First-principles data

According to HSE06@PBE, Hf2PbBaO6 in I4mm, #107 has a theoretical minimum vertical band gap of 5.221 eV.

At the PBE level, MoTi in Pm-3m, #221 shows a mean density of states in a window of roughly ±0.2 eV centred on EF of 1.776 states/eV per atom, an avg. Fermi velocity vF of 4.095 10⁵ m/s, a polarization-averaged intraband plasma energy of 8.332 eV and a ρ0λ averaged over transport directions of 3.723 10⁻¹⁶ Ω m².

At the PBE level, Li2Au2Sn2Sb3As in Fmm2 shows a heat of formation of -0.21 eV atom⁻¹.

At the PET-OMat-S (machine-learned potential) level, GeSi5N8 in Pm, #6 (ε_[010] = +1%, uniaxial) shows a strain energy of 1.486 meV per atom and a σ (uniaxial, tension positive) of 4.339 GPa.